Calculated properties

HSE06 run on CaY₂Se₃ (Immm) finished: computed Eg = 0.00 eV
HSE06 run on La₅Mo₂O₁₂ (P1) finished: max. abs. magnetic moment per Mo atom (within atomic spheres) = 0.97 Bohr magnetons